[r2SCAN's bands fitted to HSE06's (with spin-orbit coupling)] β-NaGaO₂: E_CBM − E_VBM of the bands used (HSE06+SOC) = 4.65 eV
[r2SCAN's bands fitted to HSE06's (with spin-orbit coupling)] rhombohedral In2 S1 Te2 (R3m), temperature: 600, bands: hse06, carriers: holes, doping: 19: E_CBM − E_VBM of the bands used (HSE06+SOC) = 1.05 eV
[r2SCAN's bands fitted to HSE06's (with spin-orbit coupling)] rhombohedral Bi2 Sn1 Te4 (R3̄m): E_CBM − E_VBM of the bands used (HSE06+SOC) = 0.05 eV
[r2SCAN's bands fitted to HSE06's (with spin-orbit coupling)] tetragonal Al2 Se4 Te1 (I4/m): E_CBM − E_VBM of the bands used (HSE06+SOC) = 2.18 eV
[r2SCAN's bands fitted to HSE06's (with spin-orbit coupling)] tetragonal Ag2 B1 Ga1 Te4 (I4̄): E_CBM − E_VBM of the bands used (HSE06+SOC) = 1.43 eV
[r2SCAN's bands fitted to HSE06's (with spin-orbit coupling)] tetragonal ordered Ga₀.₂Al₀.₈Sb (I4̄), temperature: 900, bands: hse06, carriers: holes, doping: 19: E_CBM − E_VBM of the bands used (HSE06+SOC) = 1.44 eV
[r2SCAN's bands fitted to HSE06's (with spin-orbit coupling)] tetradymite-type Bi2Te2Se (R-3m): E_CBM − E_VBM of the bands used (HSE06+SOC) = 0.21 eV
[r2SCAN's bands fitted to HSE06's (with spin-orbit coupling)] chalcopyrite BeSnAs2 (I-42d): E_CBM − E_VBM of the bands used (HSE06+SOC) = 1.14 eV
[r2SCAN's bands fitted to HSE06's (with spin-orbit coupling)] spinel ZnSc₂O₄: E_CBM − E_VBM of the bands used (HSE06+SOC) = 4.89 eV
[r2SCAN's bands fitted to HSE06's (with spin-orbit coupling)] half-Heusler LiGaSi: E_CBM − E_VBM of the bands used (HSE06+SOC) = 0.54 eV
[r2SCAN's bands fitted to HSE06's (with spin-orbit coupling)] monoclinic Al1 Cd1 Cu1 S3 (Cm): E_CBM − E_VBM of the bands used (HSE06+SOC) = 1.92 eV
[r2SCAN's bands fitted to HSE06's (with spin-orbit coupling)] rhombohedral O12 W1 Y6 (R3̄): E_CBM − E_VBM of the bands used (HSE06+SOC) = 4.47 eV
[r2SCAN's bands fitted to HSE06's (with spin-orbit coupling)] tetragonal Cd1 Cu2 Se4 Si1 (I4̄2m), temperature: 600, bands: hse06, carriers: electrons, doping: 19: E_CBM − E_VBM of the bands used (HSE06+SOC) = 1.48 eV
[r2SCAN's bands fitted to HSE06's (with spin-orbit coupling)] monoclinic Ge1 Se2 Sr1 (P2₁/c), temperature: 600, bands: hse06, carriers: electrons, doping: 19: E_CBM − E_VBM of the bands used (HSE06+SOC) = 1.99 eV
[r2SCAN's bands fitted to HSE06's (with spin-orbit coupling)] BaNb8O14 (Pbam): E_CBM − E_VBM of the bands used (HSE06+SOC) = 0.87 eV
[r2SCAN's bands fitted to HSE06's (with spin-orbit coupling)] trigonal Al2 C1 S1 (P3̄m1), temperature: 900, bands: hse06, carriers: holes, doping: 19: E_CBM − E_VBM of the bands used (HSE06+SOC) = 3.36 eV